Calculated properties

In3Ga5Se5S3 (space group P3m1)
functional: HSE06+D3(BJ)
computed largest eigenvalue gap in the neighborhood of the Fermi level: 1.670 eV
computed energy of the lowest unoccupied state relative to the highest occupied state: 1.670 eV

NbMoAs4 (space group P2/m)
functional: r2SCAN meta-GGA
Nb–neighbour distance averaged over the 11 closest atoms: 2.851 Å

Ca2PbBr6, Se replacing Br (next to 1 Ca and 2 Pb) in a sheet, 1 in 18
functional: r2SCAN+rVV10
CBM depth below vacuum: 6.43 eV

BaScAs(101) slab (space group P4/nmm), 4.0 Å film
functional: r2SCAN meta-GGA
work function φ: 3.10 eV

Mn3Cu4Ge2, (10-10)-oriented film, about 12 Å thick (on the ordered crystal's own axes), with Au for the outermost Cu
functional: DFT (PBEsol)
near-Fermi-level density of states (DOS, window half-width ≈ 0.2 eV): 0.498 states/eV per atom
spin polarization ratio near the Fermi energy: -14.76 %
highest spin moment of any atom: 3.288 μ_B

RaBiO2I(100) slab (space group Cmcm), 6.2 Å film
functional: DFT (PBEsol)
CBM depth below vacuum: 3.74 eV

Ba2Cu2O3 (space group P-1)
functional: MACE-MPA-0+D3(BJ) (machine-learned potential)
mean atomic volume: 21.2 Å^3/atom

VSnSe4 (space group C2/m), 2D sheet, 2 layers
functional: PBEsol+DMFT
computed E_gap: 0.00 eV

Pb2HgSnTe2Se2 (space group P2/m)
functional: r2SCAN meta-GGA
formation energy from the elements: -0.37 eV per atom

Cd5ZnS3Se3 (space group P3m1), neutral S-on-Se antisite defect (site 3 of 3), 36-atom cell
functional: r2SCAN meta-GGA
mean outward displacement of first-shell atoms from the defect site: -0.086 Å
largest displacement magnitude among host-lattice atoms: 0.097 Å

ScZn4Ga2 (space group P2/m)
functional: r2SCAN meta-GGA
mean atomic volume: 16.1 Å^3/atom

LaN2 (space group C2/c)
functional: r2SCAN-L
near-Fermi-level density of states (DOS, window half-width ≈ 0.2 eV): 0.549 states/eV per atom

NiAgCu2Al6 (space group P3m1)
functional: r2SCAN meta-GGA
length of lattice vector a: 4.153 Å
c lattice constant: 10.02 Å

Heusler HfPd2Al(110) slab, 9.0 Å film
functional: r2SCAN meta-GGA
surface energy σ: 1.61 J/m²

Ti2FePtSb2(110) slab (space group I-42d), 4.3 Å film
functional: HSE06 hybrid DFT
computed minimum direct band gap: 0.963 eV

Ca2Zn3In (space group Cm)
functional: HSEsol
computed E_gap: 0.00 eV

Zn2Cr3GaSe8 (space group R-3m), neutral Se vacancy (next to 2 Cr, 1 Ga and 1 Zn), 28-atom cell, from the pure elements
functional: r2SCAN+rVV10
remark: not the ground state; doubtful: it includes the strain energy of another functional's geometry
E_form: 3.19 eV

Cu4Zn4Al (space group I4/mmm)
functional: r2SCAN meta-GGA
length of lattice vector a: 7.828 Å
c lattice constant: 3.762 Å

Sr2GeO4 (space group P21/m), neutral F interstitial, 28-atom cell
functional: AM05
total spin magnetic moment of the cell: 1 μ_B
highest spin moment of any atom: 0.412 μ_B

Ba4Au3 (space group R-3m), (10-11) surface, 9.4 Å film
functional: r2SCAN meta-GGA
mean nearest-neighbour distance: 3.254 Å
geometric slab thickness excluding atomic radii: 8.438 Å
shortest interatomic distance: 3.155 Å

NaSr2O6I (space group Fm-3m)
functional: DFT-LDA
longitudinal wave speed c_L in a polycrystal: 5.875 km s⁻¹
v_t (polycrystal): 3.377 km s⁻¹
Debye temperature (elastic): 477.5 K

TaFeRhZn(110) slab (space group F-43m), 4.2 Å film
functional: DFT (PBEsol)
computed E_gap: 0.00 eV

Au5Ag6Sn(001) slab (space group Immm), 12.3 Å film
functional: r2SCAN meta-GGA
surface energy σ: 1.05 J/m²

Pt3Al (space group Pm-3m), Ga replacing Pt, 1 in 24
functional: r2SCAN meta-GGA
substitution energy: -0.97 eV

SrCuSF (space group P4/nmm), As replacing S, 1 in 8
functional: DFT (PBEsol)
remark: doubtful
total spin magnetic moment of the cell: 0.331 μ_B
highest spin moment of any atom: 0.051 μ_B

In4Ga2Te3Se3 (space group P3m1), P replacing Te (site 3 of 3), 1 in 9
functional: DFT-LDA
computed energy of the lowest unoccupied state relative to the highest occupied state: 0.000 eV

Ca2HgBr6 (space group C2/m), 2D sheet, 2 layers
functional: TASK
CBM depth below vacuum: 4.57 eV

SrAu2In (space group P63/mmc), (10-10) surface, 8.3 Å film
functional: DFT (PBEsol)
surface energy σ: 0.93 J/m²

KCdSbCl6 (space group P312), (11-20) surface, 6.8 Å film
functional: DFT (PBEsol)
CBM depth below vacuum: 3.54 eV

CsNa2H2F (space group Immm)
functional: r2SCAN meta-GGA
computed E_gap: 3.24 eV

Si3CO8 (space group C2)
functional: WC
remark: doubtful: it includes the strain energy of another functional's geometry
ΔH_mix relative to SiO2 (P1) and CO2 (P1): 41.13 meV/atom

TiSn2O6 (space group P42/mnm), N substituting for O (site 2 of 2), 1 in 24
functional: SOGGA11
computed largest eigenvalue gap in the neighborhood of the Fermi level: 1.045 eV
computed energy of the lowest unoccupied state relative to the highest occupied state: 1.045 eV